Calculated properties

formula, symmetry, system, method, remark, result
KEuPd5Zn5, Cmm2, -, PET-OMat-S (machine-learned potential), -, modulus of rigidity (Hill average) 35.87 GPa; Young's modulus (Voigt–Reuss–Hill average) 93.34 GPa; VRH Poisson's ratio 0.301; polycrystalline P-wave velocity 4.033 km s⁻¹; polycrystalline transverse sound velocity 2.151 km s⁻¹; Debye temperature from elastic constants 269.4 K
trigonal C5Si3, "P3m1, no. 156", -, DFT (PBE), -, density of states within about 0.2 eV of the Fermi energy 0.175 states/eV per atom
V3Mn3Sn2, Pm, -, r2SCAN meta-GGA, doubtful, magnetic moment 0.8 Bohr magnetons per atom
LuGe2TaO6, P4/mmm, -, DFT (PBEsol), -, density 7.306 g cm⁻³; ⟨d_NN⟩ 2.131 Å; a-axis lattice constant 4.075 Å; cell parameter along the c axis 8.175 Å; average nearest-neighbor distance at the 6-coordinate Lu site 2.072 Å
WSe2, P63/mmc, on the lattice of WS2, DFT-LDA, -, effective mass of electrons 0.36 m₀
Ge2STe, Cm, -2.25% biaxial strain in the (100) plane, PW91, -, volume 24 Å^3/atom
W2MoO9, P-3m1, -, TPSS, doubtful, effective mass of electrons 0.22 m₀
tetragonal zirconium titanium nitride ZrTiN2, "P4/mmm, no. 123", -1.5% strain applied along the [001] axis, DFT (PBE), -, frequency of the lowest Γ-point optical mode (negative values denote imaginary frequencies) 218.3 cm-1
rhombohedral sodium hafnium chloride Na2Hf3Cl8, "R3m, no. 160", +4.5% biaxial strain parallel to (11-20), DFT (PBEsol), -, calculated smallest valence-to-conduction band gap at the same k-point 0.379 eV
trigonal Ta2Pt3SSe9, "P3m1, no. 156", -, PBE+D3(BJ), -, volume 21 Å^3/atom
monoclinic InGaScAlO6, "Cm, no. 8", +0.75% biaxial strain parallel to (001), DFT (PBE), -, "E_strain 1.063 meV per atom; average in-plane normal stress (+ tensile, − compressive) 2.116 GPa"
trigonal GaAl2PAs2, "P3m1, no. 156", +2.25% biaxial strain parallel to (0001), GW (G₀W₀@PBE), -, calculated band gap 1.3 eV